- rhombohedral AuAlS2 (R-3m): r2SCAN mean vibrational wavenumber of the Au sublattice 74 cm⁻¹, mean vibrational wavenumber of the Al sublattice 292 cm⁻¹, mean vibrational wavenumber of the S sublattice 301 cm⁻¹
- trigonal InAlRuO6 (P-31c): r2SCAN phonon band centre 397 cm⁻¹, Debye temperature θD from the average phonon frequency 762 K, maximum phonon gap width Δω_max 36 cm⁻¹, zero-point vibrational energy (ZPVE) 73.8 meV atom⁻¹, constant-volume specific heat (Cv, 298 K) 0.481 J g⁻¹ K⁻¹